Calculated properties

Q: What does transition-state theory on rev-vdW-DF2//r2SCAN+rVV10 give for the reaction N-SiCl3* + NH3 → N-SiCl2(NH2)* + HCl (co-reactant's ligand exchange; following N-H* + SiCl4 → N-SiCl3* + HCl; the grafted Si is bonded to one NH of the surface) on β-Si3N4(0001) terminated with 6.0 NH2 and 6.0 NH groups per nm² (1.50 nm² surface cell) (remark: r2SCAN+rVV10 missed its lab check on barriers; the products lie above the transition state)?
A: The log10 of the gas-surface reaction rate in s⁻¹ per free site at a reactant gas pressure of 1 Torr and 100 °C is -1.2, the log10 of the gas-surface reaction rate in s⁻¹ per free site at a reactant gas pressure of 1 Torr and 200 °C is -0.7, the log10 of the gas-surface reaction rate in s⁻¹ per free site at a reactant gas pressure of 1 Torr and 300 °C is -0.3 and the log10 of the gas-surface reaction rate in s⁻¹ per free site at a reactant gas pressure of 1 Torr and 400 °C is -0.1.

Q: What does LAK ΔSCF on r2SCAN geometries give for a hydroxyl's O at interstitial H (charge +1) in amorphous Ga-Zn oxide (Ga:Zn = 2:1) (remark: a learned potential made the glass; some sites include a lasting rearrangement of the glass)?
A: The 1-sigma scatter of the oxygen 1s core-electron binding energy shift (ΔCEBE) across 6 sites is 0.35 eV.

Q: What does r2SCAN+rVV10 give for the reaction O-H* + O-SiMe2(NMe2)* → (O)2SiMe2* + HNMe2 (later ligand exchange; following O-H* + SiMe2(NMe2)2 → O-SiMe2(NMe2)* + HNMe2; the grafted Si is bonded to one O of the surface) on amorphous InGaZnO4 with 6.9 OH per nm² (1.16 nm² cell) (remark: one patch of a glass that a learned potential made; the saddle covers only part of the step)?
A: The transition-state interatomic distance of the H–N bond made in the reaction is 1.03 angstrom, the transition-state interatomic distance of the Si–O bond made in the reaction is 2.14 angstrom, the transition-state interatomic distance of the O–H bond broken in the reaction is 2.44 angstrom, the transition-state interatomic distance of the Si–N bond broken in the reaction is 2.05 angstrom and the lower bound on the magnitude of the imaginary frequency at the transition state is 92 cm⁻¹.

Q: What does r²SCAN give for a freestanding 0.75 nm thick membrane with (100) surface orientation, made of ruthenium monoaluminide in Pm-3m, No. 221 (5 atomic layers, Al-terminated on both sides, ordered H adlayer of 5.6 atoms/nm² on the top surface, T = 300 K, transport along [010]) (remark: not checked against measurements)?
A: The ballistic Landauer conductance per unit width at μ − E_F = -0.2 eV is 6.71 G₀/nm, the ballistic Landauer conductance per unit width at μ − E_F = -0.1 eV is 5.59 G₀/nm, the ballistic Landauer conductance per unit width at μ − E_F = +0.1 eV is 4.36 G₀/nm and the ballistic Landauer conductance per unit width at μ − E_F = +0.2 eV is 4.19 G₀/nm.

Q: What does r2SCAN+rVV10 give for Hf(OEt)4 adsorbed on Ru(0001), with a full layer of H in fcc hollows (coverage 0.63 per nm², reacted: HfC8H21O4 (with H from the surface, on Ru)) (remark: not checked against measurements; counts from the monomer, though the vapour can be largely dimers; other products may be lower)?
A: The E_ads for reactive adsorption from the gas phase (negative if exothermic) is -1.17 eV.

Task: estimate the r²SCAN result for W on an interstitial site at the Frank sessile partial dislocation of interstitial type in elemental silicon in Fd-3m, No. 227 (Burgers vector 1/3⟨111⟩, line along ⟨110⟩, fault plane (111), core structure: 5/7 ring, with every atom fourfold, one defect per 15.4 Å of line).
Answer: d_min(W–X) in bulk, X = any neighboring atom, charge state 0 2.44 angstrom, Löwdin atomic charge on W in the bulk (q = 0) 0.04 e and ΔV_rel (bulk, q = 0) 2.5 Å3

Task: estimate the HISS result for a substitutional chlorine impurity (Cl_O) in amorphous In-Ga-Zn-O of composition In:Ga:Zn = 4:2:3 (O site originally coordinated by three In atoms at 2.07, 2.10 and 2.17 Å) (remark: a learned potential made the glass; not checked against measurements; one site in one model).
Answer: V_O filling energy per ½Cl2 (charge 0 vacant, +1 occupied, ε_F at the CBM, negative if energy is released) -1.68 eV and V_O filling energy per ½Cl2 (charge +2 vacant, +1 occupied, ε_F at the CBM, negative if energy is released) -2.08 eV

Task: estimate the rev-vdW-DF2 result for the reaction W((CH3)3CN)2(CH3NCH2)(N(CH3)2)* → W((CH3)3CN)2(N(CH3)2)* + CH3NCH2* on Si-terminated tetragonal WSi2(112) (remark: the barrier may be too low, as DFT didn't follow the whole path).
Answer: stretched W-N bond length in the TS geometry (bond breaking) 3.69 angstrom, TS imaginary mode frequency with a frozen slab (absolute value) 59 cm⁻¹, net atomic Bader charges summed over the adsorbate in the transition state -1.59 e and ΔZPE‡ (forward) -0.04 eV